Simulation summary

Formula  System  Theory  Remark  Bottleneck energy of the easiest permeation path through the glass, relative to the permeant in vacuum [eV]  Diffusion energy barrier ΔE_diff (top of the easiest pathway through the glass, with the lowest-energy site as zero) [eV]  Zero-point contribution to the permeation barrier [eV]
ZrSiO4 with an amorphous structure  one H2O molecule, at one cell's bottleneck, in a ring of 4 Zr, 2 Si and 6 O atoms, centred 2.03 Å from the nearest atom of the undisturbed glass, closest contact H to O 1.63 Å  r2SCAN+rVV10  not checked against measurements; a learned potential made the glass; for the intact gas, which may also react with the glass; a lower path may be missing  0.83  2.23  0.13
GeO2 with an amorphous structure  one N2 molecule, at one cell's bottleneck, in a ring of 8 Ge and 8 O atoms, centred 2.1 Å from the nearest atom of the undisturbed glass, closest contact N to O 2.56 Å  r2SCAN+rVV10  not checked against measurements; a learned potential made the glass; the top is approximate, as no saddle converged  0.65  0.94  0.05